{"compound": "MgMnGa4Se8", "space_group": "No. 5", "method": "r2SCAN+rVV10", "hole effective mass along b [m₀]": 2.1, "hole effective mass m_h* at 9° to the [10−1] axis [m₀]": 3.0, "hole effective mass m_h* at 9° to the [101] axis [m₀]": 4.3}
{"compound": "Rb3PbCu2F9", "space_group": "No. 164", "method": "DFT-r2SCAN", "net spin moment [μB per atom]": 0.13}
{"compound": "TaRu2Zn", "space_group": "Fm-3m", "method": "DFT-r2SCAN", "λ at the reflectance dip [nm]": 470, "R at the reflectance dip [%]": 45}
{"compound": "Sr3Mg7Sn4", "space_group": "No. 12", "method": "DFT-r2SCAN", "resistivity × MFP, worst axis [×10⁻¹⁶ Ω m²]": 64.5}
{"compound": "Ru4AuAl5", "space_group": "P4/mmm", "method": "DFT-r2SCAN", "λ at the reflectance dip [nm]": 630, "R at the reflectance dip [%]": 38}
{"compound": "CoInSn", "space_group": "No. 70", "method": "DFT-r2SCAN", "5s-projected electron count per Sn site in the occupied bands": 1.4, "normalized first moment of the occupied Sn 5s projected density of states about E_F [eV]": -7.30, "5p-projected electron count per Sn site in the occupied bands": 2.6, "normalized first moment of the occupied Sn 5p projected density of states about E_F [eV]": -3.88}
{"compound": "Ta4W3Pd", "space_group": "No. 47", "method": "DFT-r2SCAN", "average QTAIM atomic volume of Ta [Å^3]": 14.6, "average QTAIM atomic volume of W [Å^3]": 18.9, "average QTAIM atomic volume of Pd [Å^3]": 18.5}
{"compound": "K3TlMn2Br8", "space_group": "No. 164", "method": "DFT-HSE06", "theoretical E_g [eV]": 4.45}
{"compound": "Gd(SO4)Cl", "space_group": "P21/c", "method": "DFT-r2SCAN", "logarithmic derivative of the magnetic moment with respect to volume": 0.00, "inverse volume compressibility [GPa]": 63.5}
{"compound": "In3AsSe3", "space_group": "Pmn21", "method": "r2SCAN+rVV10", "bulk modulus divided by modulus of rigidity": 2.09, "longitudinal wave speed c_L [km s⁻¹]": 3.13, "transverse wave speed c_T [km s⁻¹]": 1.69, "v_m [km s⁻¹]": 1.89, "θ_Debye [K]": 183, "minimum phonon thermal conductivity [W m-1 K-1]": 0.38}
{"compound": "Ti6AuC4", "space_group": "No. 63", "method": "DFT-r2SCAN", "reflectance at 450 nm [%]": 47, "reflectance at 550 nm [%]": 45, "reflectance at 633 nm [%]": 45, "reflectance at 650 nm [%]": 46}
{"compound": "Cu2NiInS4", "space_group": "No. 121", "method": "DFT-r2SCAN", "net spin moment [μB per atom]": 0.00}